Calculated properties

When an isolated P⁰–Y⁰ atom pair (lowest-energy electronic solution found, classical scattering integral over the repulsive part of the pair potential, energy as ECM) is calculated with scalar-relativistic CCSD(T) (remark: not checked against measurements; less sure, as one determinant describes the pair poorly), the cross section for momentum transfer at an energy of 100 eV is 3.99 Å², the cross section for momentum transfer at an energy of 300 eV is 2.35 Å², the cross section for momentum transfer at an energy of 1000 eV is 1.11 Å² and the cross section for momentum transfer at an energy of 3000 eV is 0.529 Å². We ran scalar-relativistic PBE0 on an isolated Ar⁰–Zn⁰ atom pair (lowest-energy electronic solution found, classical scattering integral over the repulsive part of the pair potential, energy as ECM) (remark: not checked against measurements) and found that its cross section for momentum transfer at an energy of 100 eV is 3.37 Å², its cross section for momentum transfer at an energy of 300 eV is 1.93 Å², its cross section for momentum transfer at an energy of 1000 eV is 1.01 Å² and its cross section for momentum transfer at an energy of 3000 eV is 0.488 Å². We ran scalar-relativistic ωB97M-V on an isolated pair of neutral Be and Hf atoms (lowest electronic state found, classical scattering by the repulsive part of the potential, by centre-of-mass energy) (remark: not checked against measurements) and found that its cross section for momentum transfer at an energy of 100 eV is 2.35 Å², its cross section for momentum transfer at an energy of 300 eV is 1.31 Å², its cross section for momentum transfer at an energy of 1000 eV is 0.611 Å² and its cross section for momentum transfer at an energy of 3000 eV is 0.269 Å². When an isolated Ne⁰–Cs⁰ atom pair (lowest-energy electronic solution found, classical scattering integral over the repulsive part of the pair potential, energy as ECM) is calculated with scalar-relativistic CCSD(T) (remark: not checked against measurements), the cross section for momentum transfer at an energy of 100 eV is 3.63 Å², the cross section for momentum transfer at an energy of 300 eV is 2.17 Å² and the cross section for momentum transfer at an energy of 1000 eV is 1.08 Å². When an isolated S⁰–La⁰ atom pair (lowest-energy electronic solution found, classical scattering integral over the repulsive part of the pair potential, energy as ECM) is calculated with scalar-relativistic CCSD(T) (remark: not checked against measurements), the cross section for momentum transfer at an energy of 100 eV is 4.70 Å², the cross section for momentum transfer at an energy of 300 eV is 2.80 Å² and the cross section for momentum transfer at an energy of 1000 eV is 1.37 Å². When an isolated pair of neutral Al and Rb atoms (lowest electronic state found, classical scattering by the repulsive part of the potential, by centre-of-mass energy) is calculated with scalar-relativistic r²SCAN (remark: not checked against measurements), the cross section for momentum transfer at an energy of 100 eV is 3.91 Å², the cross section for momentum transfer at an energy of 300 eV is 2.12 Å², the cross section for momentum transfer at an energy of 1000 eV is 1.02 Å² and the cross section for momentum transfer at an energy of 3000 eV is 0.466 Å². When an isolated Al⁰–Rh⁰ atom pair (lowest-energy electronic solution found, classical scattering integral over the repulsive part of the pair potential, energy as ECM) is calculated with scalar-relativistic PBE0 (remark: not checked against measurements), the cross section for momentum transfer at an energy of 100 eV is 3.56 Å², the cross section for momentum transfer at an energy of 300 eV is 2.18 Å², the cross section for momentum transfer at an energy of 1000 eV is 1.09 Å² and the cross section for momentum transfer at an energy of 3000 eV is 0.521 Å². We ran scalar-relativistic r²SCAN on an isolated Li⁰–Xe⁰ atom pair (lowest-energy electronic solution found, classical scattering integral over the repulsive part of the pair potential, energy as ECM) (remark: not checked against measurements) and found that its cross section for momentum transfer at an energy of 100 eV is 2.52 Å², its cross section for momentum transfer at an energy of 300 eV is 1.27 Å², its cross section for momentum transfer at an energy of 1000 eV is 0.522 Å² and its cross section for momentum transfer at an energy of 3000 eV is 0.206 Å². When an isolated Cl⁰–Cr⁰ atom pair (lowest-energy electronic solution found, classical scattering integral over the repulsive part of the pair potential, energy as ECM) is calculated with scalar-relativistic ωB97M-V (remark: not checked against measurements), the cross section for momentum transfer at an energy of 100 eV is 3.15 Å², the cross section for momentum transfer at an energy of 300 eV is 1.86 Å², the cross section for momentum transfer at an energy of 1000 eV is 0.921 Å² and the cross section for momentum transfer at an energy of 3000 eV is 0.421 Å². We ran scalar-relativistic PBE0 on an isolated As⁰–Pt⁰ atom pair (lowest-energy electronic solution found, classical scattering integral over the repulsive part of the pair potential, energy as ECM) (remark: not checked against measurements) and found that its cross section for momentum transfer at an energy of 100 eV is 4.70 Å², its cross section for momentum transfer at an energy of 300 eV is 3.12 Å², its cross section for momentum transfer at an energy of 1000 eV is 1.77 Å² and its cross section for momentum transfer at an energy of 3000 eV is 0.984 Å². We ran scalar-relativistic r²SCAN on an isolated pair of neutral Ne and Ge atoms (lowest electronic state found, classical scattering by the repulsive part of the potential, by centre-of-mass energy) (remark: not checked against measurements) and found that its cross section for momentum transfer at an energy of 100 eV is 2.71 Å², its cross section for momentum transfer at an energy of 300 eV is 1.63 Å², its cross section for momentum transfer at an energy of 1000 eV is 0.767 Å² and its cross section for momentum transfer at an energy of 3000 eV is 0.348 Å². We ran scalar-relativistic LDA on an isolated B⁰–Si⁰ atom pair (lowest-energy electronic solution found, classical scattering integral over the repulsive part of the pair potential, energy as ECM) (remark: not checked against measurements) and found that its cross section for momentum transfer at an energy of 100 eV is 1.69 Å², its cross section for momentum transfer at an energy of 300 eV is 0.825 Å², its cross section for momentum transfer at an energy of 1000 eV is 0.333 Å² and its cross section for momentum transfer at an energy of 3000 eV is 0.113 Å². We ran scalar-relativistic MP2 on an isolated pair of neutral Cl and Ga atoms (lowest electronic state found, classical scattering by the repulsive part of the potential, by centre-of-mass energy) (remark: not checked against measurements) and found that its cross section for momentum transfer at an energy of 100 eV is 3.34 Å², its cross section for momentum transfer at an energy of 300 eV is 1.94 Å², its cross section for momentum transfer at an energy of 1000 eV is 1.01 Å² and its cross section for momentum transfer at an energy of 3000 eV is 0.482 Å². When an isolated pair of neutral B and Sb atoms (lowest electronic state found, classical scattering by the repulsive part of the potential, by centre-of-mass energy) is calculated with scalar-relativistic MP2 (remark: not checked against measurements), the cross section for momentum transfer at an energy of 100 eV is 2.65 Å², the cross section for momentum transfer at an energy of 300 eV is 1.49 Å², the cross section for momentum transfer at an energy of 1000 eV is 0.695 Å² and the cross section for momentum transfer at an energy of 3000 eV is 0.294 Å². When an isolated pair of neutral Ni and Br atoms (lowest electronic state found, classical scattering by the repulsive part of the potential, by centre-of-mass energy) is calculated with scalar-relativistic Hartree-Fock (remark: not checked against measurements), the cross section for momentum transfer at an energy of 100 eV is 3.72 Å², the cross section for momentum transfer at an energy of 300 eV is 2.34 Å², the cross section for momentum transfer at an energy of 1000 eV is 1.30 Å² and the cross section for momentum transfer at an energy of 3000 eV is 0.662 Å². When an isolated C⁰–Ru⁰ atom pair (lowest-energy electronic solution found, classical scattering integral over the repulsive part of the pair potential, energy as ECM) is calculated with scalar-relativistic ωB97M-V (remark: not checked against measurements), the cross section for momentum transfer at an energy of 100 eV is 2.29 Å², the cross section for momentum transfer at an energy of 300 eV is 1.43 Å², the cross section for momentum transfer at an energy of 1000 eV is 0.686 Å² and the cross section for momentum transfer at an energy of 3000 eV is 0.302 Å². We ran scalar-relativistic LDA on an isolated Be⁰–I⁰ atom pair (lowest-energy electronic solution found, classical scattering integral over the repulsive part of the pair potential, energy as ECM) (remark: not checked against measurements) and found that its cross section for momentum transfer at an energy of 100 eV is 2.67 Å², its cross section for momentum transfer at an energy of 300 eV is 1.42 Å² and its cross section for momentum transfer at an energy of 1000 eV is 0.623 Å². When an isolated Be⁰–Ti⁰ atom pair (lowest-energy electronic solution found, classical scattering integral over the repulsive part of the pair potential, energy as ECM) is calculated with scalar-relativistic CCSD(T) (remark: not checked against measurements), the cross section for momentum transfer at an energy of 100 eV is 1.77 Å², the cross section for momentum transfer at an energy of 300 eV is 0.903 Å², the cross section for momentum transfer at an energy of 1000 eV is 0.359 Å² and the cross section for momentum transfer at an energy of 3000 eV is 0.135 Å². We ran scalar-relativistic MP2 on an isolated Se⁰–Pb⁰ atom pair (lowest-energy electronic solution found, classical scattering integral over the repulsive part of the pair potential, energy as ECM) (remark: not checked against measurements) and found that its cross section for momentum transfer at an energy of 100 eV is 5.13 Å², its cross section for momentum transfer at an energy of 300 eV is 3.34 Å² and its cross section for momentum transfer at an energy of 1000 eV is 1.92 Å². We ran scalar-relativistic r²SCAN on an isolated pair of neutral Mo and Au atoms (lowest electronic state found, classical scattering by the repulsive part of the potential, by centre-of-mass energy) (remark: not checked against measurements) and found that its cross section for momentum transfer at an energy of 100 eV is 5.21 Å², its cross section for momentum transfer at an energy of 300 eV is 3.43 Å², its cross section for momentum transfer at an energy of 1000 eV is 2.02 Å² and its cross section for momentum transfer at an energy of 3000 eV is 1.13 Å². When an isolated N⁰–Lu⁰ atom pair (lowest-energy electronic solution found, classical scattering integral over the repulsive part of the pair potential, energy as ECM) is calculated with scalar-relativistic PBE0 (remark: not checked against measurements), the cross section for momentum transfer at an energy of 100 eV is 2.59 Å², the cross section for momentum transfer at an energy of 300 eV is 1.62 Å², the cross section for momentum transfer at an energy of 1000 eV is 0.834 Å² and the cross section for momentum transfer at an energy of 3000 eV is 0.399 Å². We ran scalar-relativistic ωB97M-V on an isolated H⁰–Fe⁰ atom pair (lowest-energy electronic solution found, classical scattering integral over the repulsive part of the pair potential, energy as ECM) (remark: not checked against measurements) and found that its cross section for momentum transfer at an energy of 100 eV is 0.745 Å², its cross section for momentum transfer at an energy of 300 eV is 0.348 Å², its cross section for momentum transfer at an energy of 1000 eV is 0.121 Å² and its cross section for momentum transfer at an energy of 3000 eV is 0.0347 Å². We ran scalar-relativistic r²SCAN on an isolated O⁰–Ar⁰ atom pair (lowest-energy electronic solution found, classical scattering integral over the repulsive part of the pair potential, energy as ECM) (remark: not checked against measurements) and found that its cross section for momentum transfer at an energy of 100 eV is 2.04 Å², its cross section for momentum transfer at an energy of 300 eV is 1.21 Å², its cross section for momentum transfer at an energy of 1000 eV is 0.528 Å² and its cross section for momentum transfer at an energy of 3000 eV is 0.209 Å². We ran scalar-relativistic Hartree-Fock on an isolated Ir⁰–Pt⁰ atom pair (lowest-energy electronic solution found, classical scattering integral over the repulsive part of the pair potential, energy as ECM) (remark: not checked against measurements) and found that its cross section for momentum transfer at an energy of 100 eV is 5.49 Å², its cross section for momentum transfer at an energy of 300 eV is 3.70 Å², its cross section for momentum transfer at an energy of 1000 eV is 2.25 Å² and its cross section for momentum transfer at an energy of 3000 eV is 1.33 Å². When an isolated Nb⁰–I⁰ atom pair (lowest-energy electronic solution found, classical scattering integral over the repulsive part of the pair potential, energy as ECM) is calculated with scalar-relativistic CCSD(T) (remark: not checked against measurements), the cross section for momentum transfer at an energy of 100 eV is 5.73 Å², the cross section for momentum transfer at an energy of 300 eV is 3.56 Å², the cross section for momentum transfer at an energy of 1000 eV is 1.92 Å² and the cross section for momentum transfer at an energy of 3000 eV is 1.04 Å². When an isolated Kr⁰–Ag⁰ atom pair (lowest-energy electronic solution found, classical scattering integral over the repulsive part of the pair potential, energy as ECM) is calculated with scalar-relativistic CCSD(T) (remark: not checked against measurements), the cross section for momentum transfer at an energy of 100 eV is 4.75 Å² and the cross section for momentum transfer at an energy of 300 eV is 3.04 Å². We ran scalar-relativistic Hartree-Fock on an isolated Y⁰–Sb⁰ atom pair (lowest-energy electronic solution found, classical scattering integral over the repulsive part of the pair potential, energy as ECM) (remark: not checked against measurements) and found that its cross section for momentum transfer at an energy of 100 eV is 5.67 Å², its cross section for momentum transfer at an energy of 300 eV is 3.44 Å², its cross section for momentum transfer at an energy of 1000 eV is 1.88 Å² and its cross section for momentum transfer at an energy of 3000 eV is 0.996 Å². When an isolated S⁰–In⁰ atom pair (lowest-energy electronic solution found, classical scattering integral over the repulsive part of the pair potential, energy as ECM) is calculated with scalar-relativistic Hartree-Fock (remark: not checked against measurements; the basis may hold a barely bound electron too tightly), the cross section for momentum transfer at an energy of 3000 eV is 0.624 Å². We ran scalar-relativistic LDA on an isolated Be⁰–O⁰ atom pair (lowest-energy electronic solution found, classical scattering integral over the repulsive part of the pair potential, energy as ECM) (remark: not checked against measurements) and found that its cross section for momentum transfer at an energy of 100 eV is 1.05 Å², its cross section for momentum transfer at an energy of 300 eV is 0.454 Å², its cross section for momentum transfer at an energy of 1000 eV is 0.159 Å² and its cross section for momentum transfer at an energy of 3000 eV is 0.0493 Å². When an isolated Li⁰–Tc⁰ atom pair (lowest-energy electronic solution found, classical scattering integral over the repulsive part of the pair potential, energy as ECM) is calculated with scalar-relativistic PBE0 (remark: not checked against measurements), the cross section for momentum transfer at an energy of 100 eV is 1.92 Å², the cross section for momentum transfer at an energy of 300 eV is 1.01 Å², the cross section for momentum transfer at an energy of 1000 eV is 0.443 Å² and the cross section for momentum transfer at an energy of 3000 eV is 0.170 Å². When an isolated Sn⁰–Cs⁰ atom pair (lowest-energy electronic solution found, classical scattering integral over the repulsive part of the pair potential, energy as ECM) is calculated with scalar-relativistic PBE0 (remark: not checked against measurements), the cross section for momentum transfer at an energy of 100 eV is 6.12 Å², the cross section for momentum transfer at an energy of 300 eV is 3.80 Å², the cross section for momentum transfer at an energy of 1000 eV is 2.13 Å² and the cross section for momentum transfer at an energy of 3000 eV is 1.14 Å². We ran scalar-relativistic Hartree-Fock on an isolated He⁰–Ag⁰ atom pair (lowest-energy electronic solution found, classical scattering integral over the repulsive part of the pair potential, energy as ECM) (remark: not checked against measurements) and found that its cross section for momentum transfer at an energy of 100 eV is 1.58 Å², its cross section for momentum transfer at an energy of 300 eV is 0.805 Å², its cross section for momentum transfer at an energy of 1000 eV is 0.341 Å² and its cross section for momentum transfer at an energy of 3000 eV is 0.124 Å².